According to GFN1-xTB (tight binding), Si2CGe (P3m1, No. 156) (+1% biaxial strain in the (0001) plane) has a mean density of states in a window of roughly ±0.4 eV centred on EF of 0.089 states/eV per atom.
According to r2SCAN+rVV10, α-cristobalite silicon(IV) oxide (P41212, No. 92) (at 1.5 GPa) has a me* of 0.49 m_0. In the lab, SiO2 (amorphous) shows an electron mass of 0.5 m_e (film, tunnelling effective mass, thermally grown thin oxide, Fowler-Nordheim tunnelling).
At the LDA (VWN) level, aurous chloride (AuCl) (P42/ncm, No. 138) (remark: doubtful) shows a me* of 0.80 m_0.
At the PBE+D3(BJ) level, In3GaTeSe3 (P3m1, No. 156) (+2% uniaxial strain along [11-20]) (remark: doubtful: the gap is so narrow that the bands may be crossed or inverted) shows a calculated VBM–CBM gap of 0.14 eV.
At the PBEsol level, Cs2YAsSe (P-6m2) (remark: without LO-TO splitting) shows a maximum zone-center phonon frequency (no LO-TO splitting) of 223 cm-1.
According to PBEsol, γ′-trinickel aluminide (at 4 GPa) has a net magnetic moment μ of 0.17 Bohr magnetons per atom. When Ni3Al (Pm-3m) at ambient pressure is measured, the saturation moment per atom is 0.0563 μB (magnetization measurement).
According to PBEsol, cubic silver metaniobate has a lowest ω_opt(Γ) (< 0 if imaginary) of -180.1 cm-1.
At the LDA level, Ge5SSeTe3 (Cm, No. 8) (+3% uniaxial strain along [010], other dimensions held) (remark: doubtful: the gap is so narrow that the bands may be inverted) shows a direction-averaged hole mass mh (harmonic mean) of 0.136 m_0.
According to HSE06@PBE, Ga4TeSe3 (P3m1, No. 156) (-0.5% biaxial strain in the (0001) plane) has a calculated smallest direct gap of 1.222 eV.
According to PBEsol, Ni3Si (Pm-3m) has a mean Fermi velocity ⟨vF⟩ of 1.660 10⁵ m/s, a directionally averaged bare plasma frequency of 1.831 eV and a directionally averaged resistivity–mean free path product of 24.58 10⁻¹⁶ Ω m².
At the RPBE level, CuAl3 (C2/m, No. 12) shows a mean density of states in a window of roughly ±0.2 eV centred on EF of 0.355 states/eV per atom.
At the PBE+D4 level, AuInTe2 (P-6m2, No. 187) (at 0.5 GPa) shows a calculated VBM–CBM gap of 0.00 eV.
At the EAM (force field) level, Fe2Co3Ni3 (Fmmm, No. 69) shows an arithmetic mean of the Voigt and Reuss shear moduli of 60.23 GPa and an isotropic Young's modulus in the Voigt–Reuss–Hill (VRH) scheme of 160.6 GPa.
According to PET-OMat-S (machine-learned potential), CuAsF4 (Cmmm) (at 12 GPa) has a cell volume per atom of 12.1 Å3/atom.
According to PBE, Ge2HfSiN4O2 (P1, No. 1) (+2% uniaxial strain along [010], other dimensions held) has a me* of 0.44 m_0.
According to PBEsol, HgF2 (Fm-3m) (at 2.5 GPa) (remark: doubtful) has a ⟨ε∞⟩ of 3.891.
According to CHGNet 0.3.0 (machine-learned potential), GeSi3 (P3m1, No. 156) (+1.5% biaxial strain in the (0001) plane) has a cell volume per atom of 21.5 Å3/atom.
At the PBE level, Sn2GeSiO8 (P2/m) (+0.75% biaxial strain in the (001) plane) shows a longest Si bond length in the first coordination shell of 1.912 angstrom and a strain perpendicular to the (001) plane of -0.833 %.
According to PBE, TiIrO4 (Pmmm, No. 47) (+1% uniaxial strain along [010]) has a longest O bond length in the first coordination shell of 2.016 angstrom and an average Poisson strain of -0.153 %.
At the r2SCAN level, Pb2SSe (P3m1) shows a cell volume per atom of 29.1 Å3/atom.
According to LDA, FeNi3B2 (Fmm2, No. 42) (+2% uniaxial strain along [010]) (remark: not the ground state) has a mean density of states in a window of roughly ±0.2 eV centred on EF of 0.822 states/eV per atom, a spin polarisation of the electronic states near the Fermi level of -24.14 % and a maximum site-projected spin moment of 1.505 μ_B.
At the PW91 level, titanium(IV) oxide (TiO2) (P3221, No. 154) (+1.6% biaxial strain in the (0001) plane) shows an E_strained − E_unstrained of 2.102 meV atom⁻¹ and a mean in-plane stress (negative in compression) of 1.058 GPa.
According to PET-MAD-S 1.6 (machine-learned potential), WMo7 (P2/m, No. 10) (+2.4% biaxial strain in the (100) plane) has an E_strained − E_unstrained of 19.57 meV atom⁻¹ and a mean in-plane stress (negative in compression) of 8.194 GPa.
At the GFN1-xTB (tight binding) level, B5N3As2 (Imm2, No. 44) shows a cell volume per atom of 8.6 Å3/atom.